Calculated properties

| Formula | Space group | System | Functional | Remark | Result |
|---|---|---|---|---|---|
| AlGaZn₂Y | Imm2 | - | LDA | - | D(E) averaged from about 0.2 eV below to about 0.2 eV above E_F 0.186 states/eV per atom |
| Rh₃TaTi₄ | P4/mmm | - | PBEsol | - | heat of formation -0.59 eV/atom |
| Fe2P-type Pd₂Ge | - | - | MS0 | - | mean atomic volume 14.6 A^3/atom |
| Ti₂MgO₄ spinel | Fd3̄m | (110)-plane biaxial strain: +3% | GFN1-xTB (tight binding) | - | D(E) averaged from about 0.4 eV below to about 0.4 eV above E_F 1.175 states/eV per atom; ΔE vs. the undeformed cell 9.969 meV per atom; direction-averaged in-plane stress σ_ip (positive for tension) 5.430 GPa |
| CdPbBr₂I₂ | C2/m | applied [010]–[001] shear of +2.25% | PET-OMat-S+D3(BJ) (machine-learned potential) | - | ΔE vs. the undeformed cell 0.588 meV per atom; σ_shear 0.244 GPa |
| In₂Cu₂TeS₃ | C2 | - | LDA | doubtful: the gap is so narrow that the bands may be crossed or inverted | calculated VBM–CBM gap 0.07 eV |
| Al₂Li₂SSe₃ | C2 | - | HSE06 | - | ⟨d⟩ from the Li site to its 4 NNs 2.529 Å |
| Al₂BaSe₂Te₂ | Cccm | under uniaxial strain of +1% in the [100] direction | PBEsol | - | static k value 10.3 |
| Pt₇Co | I4/mmm | - | EAM (force field) | - | arithmetic mean of the Voigt and Reuss shear moduli 72.89 GPa; Young's modulus (Voigt–Reuss–Hill average) 201.5 GPa; second-order elastic constant C11 359.1 GPa; second-order elastic constant C12 253.1 GPa; second-order elastic constant C13 250.7 GPa; second-order elastic constant C33 344.1 GPa |
| WSn₃S₆Se₂ | P3m1 | - | r²SCAN+rVV10 | - | D(E) averaged from about 0.4 eV below to about 0.4 eV above E_F 0.173 states/eV per atom |
| CoSF | P3m1 | - | LDA | - | calculated VBM–CBM gap 0.83 eV |
| PbCs₂Cl₂At₂ | I4/mmm | - | r2SCAN | - | static k value 10.9 |
| AuYSi | P6̄m2 | - | r2SCAN | doubtful: it relaxed to a cell whose proportions differ from the given one's by over 8% | second-order elastic constant C13 74.26 GPa; second-order elastic constant C33 102.8 GPa; second-order elastic constant C44 53.30 GPa; ħω_p (directional average) 4.551 eV; in-plane Drude plasma frequency 4.583 eV; free-carrier plasma energy in the c direction 4.488 eV |
| ZrLiSe₂ | P3̄m1 | - | HSE06 | - | mean atomic volume 19.9 A^3/atom |
| AgPtY₂ | Fm3̄m | - | PET-OMAD-S (machine-learned potential) | without LO-TO splitting | highest-frequency Γ mode without LO–TO splitting 177 cm-1 |
| In₄GeSb₂S | I4̄2m | - | SCAN | doubtful: it includes the strain energy of another functional's geometry | heat of formation -0.23 eV/atom |
| YMg₂Si₂ | P4/mmm | - | PBEsol | - | heat of formation -0.42 eV/atom |
| InAg₂BS₄ | I4̄ | - | sX-LDA | - | calculated VBM–CBM gap 1.93 eV |
| CrV₅ | Cmmm | - | N12 | - | mean atomic volume 12.6 A^3/atom |
| NbTi₃CN₃ | P4/mmm | - | PBEsol | - | lowest zone-center optical phonon frequency (negative if imaginary) 226.5 cm-1 |
| Hf3ZrIr4As4 | P-43m | - | PET-OMAD-S (machine-learned potential) | - | transverse wave speed c_T in a polycrystalline solid 1.969 km s⁻¹; elastic-constant Debye temperature T_D 248.1 K |
| ordered AlSb₀.₆As₀.₄ | Cm | (001)-plane biaxial strain: +0.75% | r2SCAN | - | mean atomic volume 26.9 A^3/atom |
| Fe4AsP3Te4 | P1 | - | PBEsol | - | bulk modulus K 140 GPa |
| Au₃Zr₂Al | P4/mmm | - | r²SCAN-L | - | heat of formation -0.42 eV/atom |
| Pt₆Co₂FeHf₃ | C2/m | - | HSE06 | doubtful | mean atomic volume 15.6 A^3/atom |
| ScAs₃Se₆ | R3m | - | r²SCAN+D3(BJ) | - | heat of formation -0.55 eV/atom |
| IrDySi₃ | I4mm | - | MACE-MPA-0 (machine-learned potential) | - | heat of formation -0.79 eV/atom |
| TaNbSi | Fmmm | - | HSE06 | - | elastic-constant Debye temperature T_D 427.6 K |
| Zr4PdLi | P4/mmm | - | PBEsol | - | second-order elastic constant C33 69.73 GPa; second-order elastic constant C44 60.31 GPa; Poisson's ratio from the Hill-averaged bulk and shear moduli 0.275; longitudinal wave velocity of the polycrystalline aggregate 4.336 km s⁻¹; transverse wave speed c_T in a polycrystalline solid 2.417 km s⁻¹; elastic-constant Debye temperature T_D 295.7 K |
| ordered Sr₂Sb₀.₂₅As₀.₇₅ | Amm2 | - | rSCAN | doubtful: it includes the strain energy of another functional's geometry | ΔE_mix vs. I4/mmm Sr₂Sb and I4/mmm Sr₂As 9.111 meV per atom |
| ordered AlP₀.₆As₀.₄ | Imm2 | pressurized to 4 GPa | HSE06 | - | calculated VBM–CBM gap 2.04 eV |
| VTiB2 | Amm2 | at 10 GPa | PBEsol | - | D(E) averaged from about 0.2 eV below to about 0.2 eV above E_F 0.443 states/eV per atom; ⟨v_F⟩ 3.846 10⁵ m/s |